First-principles data

crystal	symmetry	system	functional	remark	energy of substitution [eV]
Hf2GeSb	P63/mmc, No. 194	Sn dopant on a Ge site (Sn_Ge), 1 in every 8 substituted	DFT-PBEsol	-	1.26
LaCr6S8	R-3, No. 148	Se dopant on a S site (Se_S) (3-fold site), 1 in every 16 substituted	DFT-r2SCAN	-	0.88
Pt5NiAs	Pmmm, No. 47	Sb dopant on an As site (Sb_As), 1 in every 4 substituted	DFT-HSE06	doubtful: it includes the strain energy of another functional's geometry	-0.59
Cu2InAlTe4	I-4, No. 82	Ge dopant on an In site (Ge_In), 1 in every 5 substituted	DFT-r2SCAN	-	1.59
monoclinic ZrO2	P21/c	Si substituting for O (3-fold site), 1 in 16	DFT-r2SCAN	-	9.70
ThIn2PbTe4	P2/m, No. 10	Cd dopant on an In site (Cd_In) (site 1 of 2), 1 in every 8 substituted	r2SCAN+rVV10	-	0.75
Ni2SiO4 spinel	-	Cu dopant on a Ni site (Cu_Ni), 1 in every 8 substituted	DFT-PBEsol	-	0.64
Cd2Zn4S3Se3	Pm	Hg substituting for Zn (site 1 of 4), 1 in 8	DFT (LDA)	doubtful: it includes the strain energy of another functional's geometry	0.94
LaRh6Se8	R-3, No. 148	B dopant on a Se site (B_Se) (3-fold site), 1 in every 16 substituted	MACE-MPA-0 (machine-learned potential)	-	1.48
In4As3Sb	Pmm2	Sn substituting for As (site 2 of 2), 1 in 12	DFT (LDA)	doubtful: it includes the strain energy of another functional's geometry	1.06
Ba3Zn4Ga2	C2/m, No. 12	Al dopant on a Zn site (Al_Zn) (next to 2 Ga and 1 Zn), 1 in every 12 substituted	DFT-HSE06	-	-0.09
MgPtCuIn	F-43m, No. 216	Co dopant on a Cu site (Co_Cu), 1 in every 8 substituted	DFT-PBEsol	-	0.54
In7Te10	R32, No. 155	Ni dopant on an In site (Ni_In) (site 1 of 3), 1 in every 14 substituted	DFT-r2SCAN	doubtful: the run may have ended in a false, metastable or unconverged electronic or spin state	1.98
K2SnHfSe4	P2/m, No. 10	Ga dopant on a Sn site (Ga_Sn), 1 in every 4 substituted	DFT-PBEsol	doubtful	0.28
chalcopyrite AgGaSe2	-	Ru dopant on a Ga site (Ru_Ga), 1 in every 10 substituted	DFT-HSE06	doubtful: it includes the strain energy of another functional's geometry	2.77
Ti2GaN	P63/mmc	Au substituting for Ga, 1 in 8	MS1	doubtful: it includes the strain energy of another functional's geometry	0.19
monoclinic La2SiO5	-	B dopant on a Si site (B_Si), 1 in every 4 substituted	MACE-MPA-0 (machine-learned potential)	-	2.57
Mg4IrZn	I4/mcm, No. 140	Pt dopant on an Ir site (Pt_Ir), 1 in every 8 substituted	TM	doubtful: it includes the strain energy of another functional's geometry	-0.85
NaCdSb	P4/nmm	Hg substituting for Cd, 1 in 8	optB86b-vdW	doubtful: it includes the strain energy of another functional's geometry	0.38
NiAs-type SnCu	-	Sc dopant on a Sn site (Sc_Sn), 1 in every 16 substituted	mBEEF	doubtful: it includes the strain energy of another functional's geometry	-0.53
ZrCuAl2	C2/m, No. 12	Ta dopant on a Zr site (Ta_Zr) (16-fold site), 1 in every 9 substituted	DFT-HSE06	-	0.82
ordered Cs0.5Na0.5C	Pbcm, No. 57	N dopant on a C site (N_C) (5-fold site), 1 in every 16 substituted	DFT (LDA)	doubtful: it includes the strain energy of another functional's geometry	-1.56
V6RhGa	Pm-3, No. 200	Ag dopant on a Rh site (Ag_Rh), 1 in every 4 substituted	DFT-r2SCAN	-	2.75
ZrW2O8	Pmn21, No. 31	Ta dopant on a Zr site (Ta_Zr), 1 in every 4 substituted	optB88-vdW	doubtful: it includes the strain energy of another functional's geometry	2.64